a-InGaZnO<sub>4</sub> (6.9 OH/nm²), band of the bend of OH bonded to In and Zn (mixed with the bend of OH bonded to two Zn; the lower in wavenumber of 2 such; one mode per cell), A<sub>cell</sub> = 1.2 nm² / r2SCAN+rVV10 (remark: such values missed their lab check in r2SCAN+rVV10; one small patch, and a learned potential made the glass) / vibrational frequency in the harmonic approximation 602 cm-1 / harmonic frequency of the deuterated isotopologue (D replacing H) 458 cm-1